{"compound": "gaseous W(SiH2ClO)Cl5", "method": "ωB97X-D3(BJ)", "dipole moment [D]": 2.64}
{"compound": "Σ9 (221)[1-10] symmetric tilt grain boundary in L12 Al3Sc", "method": "DFT (r2SCAN)", "remark": "not checked against measurements", "work of separation [J/m²]": 2.07}